First-principles data

Al2SiTe (space group #122), C_{i} by the study of a defect (r²SCAN, against HSE06's band edges) => defect formation energy (DFE) with EF at the center of the band gap, under defect-favoring growth conditions 3.57 eV, interstitial formation energy at mid-gap (elemental reference) 2.97 eV
Ga5Bi3O12 (space group #230), Ni_{i} by the study of a defect (r²SCAN, against HSE06's band edges) => defect formation energy (DFE) with EF at the center of the band gap, under defect-favoring growth conditions 3.18 eV, interstitial formation energy at mid-gap (elemental reference) 2.86 eV
digallium tritelluride (space group #9), As_{Te} by the study of a defect (r²SCAN+rVV10, against HSE06's band edges) => defect formation energy (DFE) with EF at the center of the band gap, under defect-favoring growth conditions 0.17 eV, defect formation energy at mid-gap on the lowest-energy site under the most favorable growth conditions 0.17 eV
cinnabar (mercuric sulfide) (space group #154), As_{S} by the study of a defect (r²SCAN+rVV10, against HSE06's band edges) => defect formation energy (DFE) with EF at the center of the band gap, under defect-favoring growth conditions 0.77 eV
2H-tungsten(IV) selenide, Nb_{W} by the study of a defect (r²SCAN+rVV10, against HSE06's band edges) => defect formation energy (DFE) with EF at the center of the band gap, under defect-favoring growth conditions -0.35 eV
dolomite-type SrSn(BO3)2 (space group R-3), interstitial Ga by the study of a defect (r²SCAN, against HSE06's band edges) => defect formation energy (DFE) with EF at the center of the band gap, under defect-favoring growth conditions 3.96 eV, interstitial formation energy at mid-gap (elemental reference) 3.07 eV
2H-tungsten disulphide, Ta_{W} by the study of a defect (r²SCAN+rVV10, against HSE06's band edges) => defect formation energy (DFE) with EF at the center of the band gap, under defect-favoring growth conditions -0.57 eV
tetraboron carbide (space group #8), Co_{B} by the study of a defect (r²SCAN, against HSE06's band edges) => defect formation energy (DFE) with EF at the center of the band gap, under defect-favoring growth conditions 2.41 eV
boron nitride (space group #216), Fe_{B} by the study of a defect (r²SCAN, against HSE06's band edges) => defect formation energy (DFE) with EF at the center of the band gap, under defect-favoring growth conditions 5.71 eV
cubic ruthenium(VIII) oxide, C_{O} by the study of a defect (r²SCAN+rVV10, against HSE06's band edges, with one trapped carrier's self-interaction removed) => defect formation energy (DFE) with EF at the center of the band gap, under defect-favoring growth conditions 2.18 eV
rhombohedral perovskite lanthanum aluminum oxide, Mg_{i} by the study of a defect (r²SCAN, against HSE06's band edges, with one trapped carrier's self-interaction removed) => defect formation energy (DFE) with EF at the center of the band gap, under defect-favoring growth conditions 3.99 eV, interstitial formation energy at mid-gap (elemental reference) 3.68 eV
MgB7 (space group Imma), Be on B's site by the study of a defect (r²SCAN, against HSE06's band edges) => defect formation energy (DFE) with EF at the center of the band gap, under defect-favoring growth conditions 1.37 eV
ZnBeSi2As4 (space group #82), Au_{Be} by the study of a defect (r²SCAN, against HSE06's band edges) => defect formation energy (DFE) with EF at the center of the band gap, under defect-favoring growth conditions 0.76 eV, defect formation energy at mid-gap on the lowest-energy site under the most favorable growth conditions 0.76 eV
Al2Cu2Se3S (space group #5), Cu_{i} by the study of a defect (r²SCAN, against HSE06's band edges) => defect formation energy (DFE) with EF at the center of the band gap, under defect-favoring growth conditions 1.66 eV, interstitial formation energy at mid-gap (elemental reference) 1.66 eV
lanthanum dimolybdate (space group #1), F_{i} by the study of a defect (r²SCAN, against HSE06's band edges) => defect formation energy (DFE) with EF at the center of the band gap, under defect-favoring growth conditions 0.97 eV, interstitial formation energy at mid-gap (elemental reference) -2.32 eV
Y3Si6N11 (space group #100), Na_{i} by the study of a defect (r²SCAN, against HSE06's band edges) => defect formation energy (DFE) with EF at the center of the band gap, under defect-favoring growth conditions -0.19 eV, interstitial formation energy at mid-gap (elemental reference) -0.44 eV